Formula  Symmetry  Case  Functional  Result
ZnCdTe2  P-4m2  on the lattice of ZnHgTe2  PBEsol  average nearest-neighbor distance 2.686 Å; ⟨d⟩ from the Cd site to its 4 NNs 2.793 Å
CoAg  No. 25  fixed CoCu cell  PBEsol  average nearest-neighbor distance 2.382 Å; ⟨d⟩ from the Ag site to its 12 NNs 2.502 Å
TaWC2  No. 166  [11-20], [0001] shear strain component = +1.12%  LDA  average nearest-neighbor distance 2.172 Å; shortest W nearest-neighbour distance 2.166 Å; largest W–ligand distance in the first coordination shell 2.187 Å
LaPt2Si2  No. 129  [001], [110] shear strain component = +2.4%  PBE  average nearest-neighbor distance 2.626 Å; shortest Pt nearest-neighbour distance 2.464 Å; largest Pt–ligand distance in the first coordination shell 2.527 Å
MoAs  No. 62  fixed FeAs cell  PBE  average nearest-neighbor distance 2.415 Å; ⟨d⟩ from the Mo site to its 6 NNs 2.455 Å
BiSc2GaN4  No. 12  fixed YSc2GaN4 cell  PBEsol  average nearest-neighbor distance 2.181 Å; ⟨d⟩ from the Bi site to its 6 NNs 2.409 Å
NaGe3P3  Pmc21  -3% biaxial strain in the (001) plane, other dimensions held  PBE  average nearest-neighbor distance 2.434 Å; shortest P nearest-neighbour distance 2.337 Å; largest P–ligand distance in the first coordination shell 2.395 Å
Sr3GaNbO7  No. 107  under biaxial strain of +2% in the (001) plane, other dimensions fixed  PBEsol  average nearest-neighbor distance 2.103 Å; shortest Ga nearest-neighbour distance 1.933 Å; largest Ga–ligand distance in the first coordination shell 2.013 Å